| crystal | theory | result |
|---|---|---|
| S in Al36Ga12N48 | VASP (PBEsol, Makov-Payne) | depth of the (+/−) level -0.585 eV; Franck-Condon ionization energy 0.165 eV |
| Se in strained Al<sub>48</sub>N<sub>48</sub> (ε = +1.3%) | HSE (32% exact exchange) with Kumagai-Oba charge correction | depth of the (+/−) level 0.328 eV; Franck-Condon ionization energy 1.23 eV |
| Sn in Al39Ga9N48 at +1.5% strain | Our DFT code (r2SCAN, Freysoldt) | depth of the (+/−) level 0.301 eV; correlation energy (U) -0.0893 eV; Franck-Condon ionization energy 1.46 eV |
| Sn in strained Al<sub>35</sub>Ga<sub>10</sub>In<sub>3</sub>N<sub>48</sub> (ε = −2%) | VASP (PBEsol, Makov-Payne) | depth of the (+/−) level -0.0224 eV; correlation energy (U) 0.134 eV; Franck-Condon ionization energy 1.40 eV |
| C center in Al<sub>24</sub>Ga<sub>24</sub>N<sub>48</sub> | VASP (PBEsol, Makov-Payne) | depth of the (+/−) level -0.157 eV; correlation energy (U) 0.400 eV; Franck-Condon ionization energy 1.04 eV |